Calculated properties

Within r²SCAN, the (103) surface of Ag2CdGeSe4 in I-4 is found to have a surface energy γ of 0.4 J m-2. Sc6GeS5 in C2/m was studied in r²SCAN, where its formation enthalpy equals -1.9 eV per atom. The (11-23) facet of Ta2Co3Si in P63/mmc was studied in r²SCAN, where its surface energy γ equals 2.9 J m-2. Within r2SCAN+rVV10, Bi(N3)3 (bismuth triazide) in P-1 is found to have a B_0 of 26 GPa. orthorhombic germanium selenide was studied in HSE06+D3, where its formation enthalpy equals -0.3 eV per atom. In the lab, GeSe (Pnma) shows a formation enthalpy of -50.3 kJ/mol (298.15 K, fluorine combustion calorimetry). rock-salt dysprosium monoselenide was studied in GGA-PBEsol, where its logarithmic average phonon frequency ω_log equals 9.1 meV, its clean-limit London penetration depth equals 39 nm, its coherence length ξ of the defect-free superconductor equals 224 nm, its superconducting gap variation over the Fermi surface equals 67 % and its electron–phonon coupling constant times mean square phonon energy equals 97 meV². Ag2BeGeO4 in Pc (bands: hse06, direction: fastest, kelvin: 600, field: 100, length: 50, screening: 0.022) was studied in ensemble Monte Carlo (on r2SCAN's valleys corrected by HSE06, with an input set by hand) (remark: with an input chosen by hand), where its maximum electron drift velocity (T = 600 K) equals 1.46 10⁷ cm/s, its applied field at 600 K needed to bring electrons to 90% of their highest drift velocity equals 64 kV/cm, its field strength at which the electron velocity peaks at 600 K equals 91 kV/cm, its electron drift velocity reduction from E_peak to 2E_peak (T = 600 K) equals 26 %, its 600 K electron drift velocity under an applied field of 100 kV/cm equals 1.45 10⁷ cm/s and its average carrier energy for electrons at 600 K under a 100 kV/cm applied field equals 0.551 eV. Gd3AlO in Pm-3m was studied in r²SCAN (remark: without scattering by electrons or spins; metallic, and in good metals electrons carry most of the heat; the lattice part leaves out scattering by electrons, so may be too high), where its κ_ph,a (300 K, r2SCAN BTE) equals 7.33 W/(m·K), its BTE-calculated b-direction phonon thermal conductivity κ_ph at 300 K in r2SCAN equals 7.33 W/(m·K), its lattice thermal conductivity κ_L in the c direction at 300 K from the phonon BTE with the r2SCAN functional equals 7.33 W/(m·K), its κ_L (avg., isotopically pure, 300 K, r2SCAN-BTE) equals 7.49 W/(m·K) and its largest eigenvalue of κ_lat (r2SCAN, phonon BTE, T = 300 K) equals 7.33 W/(m·K).